| Formula | Case | Method | Remark | ΔS_rxn at 298 K and 1 bar [J/(mol K)] | ZPE contribution to the enthalpy of reaction [kJ mol⁻¹] |
|---|---|---|---|---|---|
| gas-phase ligand exchange NbH3Cp2 + Zn(C2H5)2 → NbH2(C2H5)Cp2 + ZnH(C2H5) | - | ωB97X-D3(BJ) | - | -19.7 | 1.2 |
| the gas-phase silylation TaH3Cp2 + SiH4 → TaH2(SiH3)Cp2 + H2 | - | ωB97X-D3(BJ) | - | -21.3 | -7.2 |
| the gas-phase ligand exchange MoOF4 + Al(C2H5)3 → MoO(C2H5)F3 + Al(C2H5)2F | - | ωB97X-D3(BJ) | - | 15.8 | 3.1 |
| gas-phase proton-transfer reaction NbCl5 + CH3CH2OH → Nb(CH3CH2O)Cl4 + HCl | - | ωB97X-D3(BJ) | - | -7.7 | -9.7 |
| gas-phase ligand exchange between Rh(C2H5)2Cl and Zn(C2H5)2 to form Rh(C2H5)3 and Zn(C2H5)Cl | - | ωB97X-D3(BJ) | - | -10.8 | 0.6 |
| gas-phase ligand exchange Ni(acac)2 + AlH(CH3)2 → NiH(acac) + Al(acac)(CH3)2 | acac: acetylacetonate | ωB97X-D3(BJ) | a ground state's spin is unsure | -4.0 | 2.2 |
| gas-phase protolysis Nb((CH3)3CN)(N(CH3)2)3 + CH3CH(CH3)OH → Nb(CH3CH(CH3)O)((CH3)3CN)(N(CH3)2)2 + HN(CH3)2 | - | ωB97X-D3(BJ) | - | 0.9 | 1.9 |
| gas-phase protolysis Ru(acac)2(CO)2 + HCOOH → Ru(HCOO)(acac)(CO)2 + Hacac | Hacac: acetylacetone (enol), acac: acetylacetonate | ωB97X-D3(BJ) | - | 21.2 | 0.5 |
| gas-phase ligand exchange between TiHI3 and SiH4 to form TiH2I2 and SiH3I | - | ωB97X-D3(BJ) | - | 27.0 | -2.9 |
| protolytic ligand substitution of TiCl4(g) with CH3C(O)OH(g) that produces Ti(CH3C(O)O)Cl3(g) and releases HCl(g) | - | ωB97X-D3(BJ) | - | -11.6 | -12.9 |
| the gas-phase protolysis AlH(CH3)2 + CH3CH2OH → Al(CH3CH2O)(CH3)2 + H2 | - | ωB97X-D3(BJ) | - | -40.8 | -13.8 |
| gas-phase oxidative addition Ru(C2H5)Cp(CO) + HBr → RuH(C2H5)CpBr(CO) | - | ωB97X-D3(BJ) | a species has a lower, rearranged form | -148.7 | 15.3 |